Calculated properties

Formula; System; Functional; Remark; ⁷¹Ga NMR quadrupolar coupling parameter C_Q [MHz]
low-density non-crystalline InGaZnO₄ (mass density 4.75 g/cm³); Ga atom (bonded to 4 O at 1.82 to 1.89 Å), pristine, quenched model 7; HSE06 on r²SCAN geometries; "such values missed their lab check; a learned potential made the glass; the sign means little, as η is near 1"; 13.4